DFT results

Task: estimate the AM05 result for the (100) surface of stishovite (SiO2) (P42/mnm) (10.5 Å film).
Answer: electron affinity 4.02 eV
As measured, SiO2 (amorphous) has an electron affinity of 0.9 eV (298 K).

Task: estimate the DFT-r2SCAN result for a neutral arsenic vacancy defect (Vac$_\text{As}$) (site 2 of 2) in Cs$_{3}$As$_{5}$O$_{9}$ (P31m) (34-atom host supercell).
Answer: theoretical widest gap near the Fermi level 2.358 eV and theoretical gap between filled and empty levels 0.910 eV

Task: estimate the PBE+D3(BJ) result for GaInSeTe (R3m).
Answer: formation energy -0.35 eV/atom

Q: What does DFT-PBE give for a (11$\bar{2}$0) slab of AlSc$_{2}$YN$_{4}$ (R3m) (4.8 Å thick layer)?
A: The theoretical band gap is 1.15 eV.